First-principles data

Q: What does HSE06 hybrid DFT give for Ti<sub>6</sub>Co<sub>5</sub>Ir (Immm, no. 71) (ε_[010] = +1%, uniaxial)?
A: The DOS within ~0.4 eV of E<sub>F</sub> is 0.385 states/eV per atom, the spin polarisation of the electronic states near the Fermi level is 58.21 %, the largest on-site spin moment is 1.817 μB, the strain energy is 1.014 meV atom⁻¹ and the stress along the uniaxial loading direction (positive for tension) is 2.306 GPa.

Task: estimate the HSE06 hybrid DFT result for LiSb<sub>3</sub>O<sub>4</sub>Br<sub>2</sub> (Amm2, no. 38) (+2% (100) biaxial strain).
Answer: d<sub>max</sub> from Br to its first coordination shell 4.517 Å and (100) out-of-plane strain -0.306 %

Task: estimate the DFT (PBEsol) result for magnesium boron nitride (P4/mmm, no. 123).
Answer: min. optical phonon freq. at Γ (imag. as negative) 145.3 cm⁻¹

Task: estimate the DFT (PBEsol) result for CaCu<sub>3</sub>Si<sub>2</sub> (P6<sub>3</sub>/mmc, no. 194).
Answer: cell volume per atom 16 Å^3/atom

Task: estimate the Stillinger-Weber (force field) result for Zn<sub>2</sub>SSe (Cm, no. 8).
Answer: cell volume per atom 21 Å^3/atom

Q: What does DFT (PBEsol) give for Ru<sub>2</sub>CuAl<sub>6</sub> (C2/c, no. 15) (under uniaxial strain of -1.5% in the [010] direction, other dimensions fixed)?
A: The DOS within ~0.4 eV of E<sub>F</sub> is 0.466 states/eV per atom, the strain energy is 1.846 meV atom⁻¹ and the stress along the uniaxial loading direction (positive for tension) is -2.358 GPa.

Q: What does HSE06 hybrid DFT give for HgAsP (R3m) (remark: doubtful: it relaxed to a cell whose proportions differ from the given one's by over 8%; without LO-TO splitting)?
A: The highest Γ-point phonon frequency is 433 cm⁻¹.

Task: estimate the HSE06@PBE result for PbCdTe2 (P3m1).
Answer: theoretical E<sub>g</sub> 1.2 eV

Task: estimate the r2SCANh result for In3AlNAs3 (P3m1).
Answer: theoretical lowest direct band-gap energy E<sub>dir</sub> 0.240 eV

Q: What does r2SCAN meta-GGA give for Ga<sub>7</sub>P<sub>5</sub>As<sub>2</sub> (I-4m2, no. 119) (remark: doubtful)?
A: The electron effective mass m* is 0.30 m₀.

Task: estimate the HSE06 hybrid DFT result for ZrTi3Se6Te2 (P3m1) (remark: doubtful: it includes the strain energy of another functional's geometry).
Answer: formation enthalpy -1.2 eV/atom

Task: estimate the r2SCAN meta-GGA result for W<sub>2</sub>Fe<sub>6</sub>SiGe<sub>3</sub> (I4mm, no. 107) (+2.4% (001) biaxial strain) (remark: doubtful).
Answer: strain energy 17.12 meV atom⁻¹

Task: estimate the PBEsol+DMFT result for γ-Ti3O5 (C2/c).
Answer: largest lasting magnetic moment of any d shell in the paramagnetic regime 0.453 μB, maximum short-time (τ = 0) d-shell moment 1.347 μB and QP mass enhancement 1.565

Q: What does HSE06 hybrid DFT give for BaCaNH (P6<sub>3</sub>mc, no. 186) (ε_[0001] = +2.4%, uniaxial) (remark: doubtful: two programs disagree under PBEsol)?
A: The electron effective mass m* is 2.36 m₀.

Task: estimate the HSE06 hybrid DFT result for Y<sub>3</sub>PbC (Pm-3m, no. 221) (+1.6% (110) biaxial strain).
Answer: DOS within ~0.2 eV of E<sub>F</sub> 0.389 states/eV per atom

Task: estimate the r2SCAN meta-GGA result for MgZnBiSbN<sub>4</sub> (Pc, no. 7) (+1% (001) biaxial strain).
Answer: cell volume per atom 15 Å^3/atom